compound & symmetry & theory & density [g/cc] & decomposition energy ΔEd (compound minus competing phases) [meV per atom] & cohesive energy of the solid [eV per atom] \\
\hline
monoclinic RbTe2O6 & C2/m & DFT (r2SCAN) & 5.45 & -18 & 3.75 \\